When a Bi_Sn center in SnSiO₄ (No. 65) (site fraction 1/4) is calculated with PET-OMat-S+D3(BJ) (machine-learned potential), the substitution energy is 3.38 eV.
When a Fe_Mn center in 2-MnP₄ (No. 2) (x_Fe = 16.7%) is calculated with DFT (PBE), the net magnetic moment of the simulation cell (spin only) is 1 μ_B and the highest spin magnetic moment among all atomic sites is 0.653 μ_B.
We ran DFT (PBE) on a (11-20)-oriented CoPtNi surface (No. 156) (4.0 Å thin film) and found that its WF is 4.83 eV.
We ran PBE+D3(BJ) on a nanosheet of TiSnSSe₃ (No. 6) (1-layer) and found that its electronic density of states near the Fermi level (within about 0.2 eV) is 0.207 states/eV per atom.
When the (100) surface of MnVO4 (Cmmm) (9.5 Å film) is calculated with DFT (PBE) (remark: doubtful), the highest spin magnetic moment among all atomic sites is 3.054 μ_B.
We ran DFT-LDA on MgHfTiO₅ (No. 38) (remark: doubtful: it includes the strain energy of another functional's geometry) and found that its ΔH_f is -3.46 eV/atom.
When a sheet of BiSbSeTe2 (R3m) (3 layers) is calculated with PBE+D3(BJ), the cleavage energy is 0.51 J/m^2.
We ran optB88-vdW on a (11-20)-oriented rhombohedral Bi surface (13.7 Å thin film) and found that its electronic density of states near the Fermi level (within about 0.2 eV) is 0.287 states/eV per atom.
We ran DFT (PBEsol) on a (100)-oriented ZrSiTe surface (No. 129) (9.3 Å thin film) and found that its WF is 4.38 eV.
When a (100)-oriented HfZrCu surface (No. 107) (7.9 Å thin film) is calculated with r²SCAN+SOC, the electronic density of states near the Fermi level (within about 0.2 eV) is 0.939 states/eV per atom.
We ran DFT (PBEsol) on In₃GaAlP₅ (No. 44) (remark: without LO-TO splitting) and found that its ω_max(Γ) is 419 1/cm.
When a neutral Ga-on-Al antisite (site 1 of 3) in Zn2GaAl3O8 (P1) (28-atom cell, from the pure elements) is calculated with MACE-MPA-0 (machine-learned potential), the formation enthalpy is 2.53 eV.
When a sheet of Al2PN is calculated with DFT (PBEsol), the lattice parameter a is 3.486 Å, the average nearest-neighbor distance ⟨d_NN⟩ is 1.921 Å, the separation of the outermost nuclei along the surface normal is 0.000 Å, the mean interatomic distance between nitrogen and its 3 nearest neighbouring atoms is 1.853 Å and the mean interatomic distance between phosphorus and its 3 nearest neighbouring atoms is 2.210 Å.
When a neutral Vac_N center (next to 6 Mo) in TiMo₃N₄ (No. 194) (32-site supercell, all Δμ = 0 relative to the elemental phases) is calculated with PET-OMat-S (machine-learned potential), the formation enthalpy is 1.86 eV.
We ran PW91 on Tl₃AsSeS₂ (No. 8) (remark: doubtful: it includes the strain energy of another functional's geometry) and found that its energy relative to the composition-weighted average of Tl₃AsSe₃ and Tl₃AsS₃ in their R3m forms is 0.627 meV per atom.
When PdNi₃Si₄ (No. 6) is calculated with DFT (PBEsol), the electronic density of states near the Fermi level (within about 0.4 eV) is 0.287 states/eV per atom.
We ran PBE0@PBE on a (111)-oriented vacancy-ordered double perovskite Cs₂SnI₆ surface (7.0 Å thin film) and found that its EA is 4.68 eV.
When a neutral Vac_Pt center in IrPtSi₂ (No. 11) (32-atom host supercell) is calculated with DFT (PBE), the electronic density of states near the Fermi level (within about 0.4 eV) is 0.202 states/eV per atom.
When a neutral Vac_Hf center (3-fold site) in Hf₂Zr₂N₃ (No. 160) ((0001) biaxial strain ε = -0.8% (indexed on the ordered crystal's axes), 28 atoms per cell, elemental reference states) is calculated with DFT (r2SCAN), the formation enthalpy is 2.86 eV.
We ran vdW-DF-cx on a (11-20)-oriented ferroelectric LiNbO₃ surface (No. 161) (10.3 Å thin film) and found that its calculated energy gap is 3.04 eV. In the lab, bulk LiNbO3 (trigonal, R3c) shows a band gap of 4.0 eV.
We ran DFT (PBEsol) on a (0001)-oriented Cu₂HfP₂ surface (No. 164) (18.3 Å thin film) and found that its E_surf is 0.76 J/m^2.
We ran r²SCAN+D3(BJ)+SOC on a (110)-oriented GaTaO₄ surface (No. 141) (4.5 Å thin film) (remark: doubtful: it includes the strain energy of another functional's geometry) and found that its E_surf is 1.21 J/m^2.
When Hf₂Zr₄TiNbO₁₆ (No. 44) is calculated with WC, the highest spin magnetic moment among all atomic sites is 0.370 μ_B.
When Ba₆Sr₆Pb₄SO₃ (No. 42) is calculated with SevenNet-0 (machine-learned potential), the volume per atom is 33.1 Å3/atom.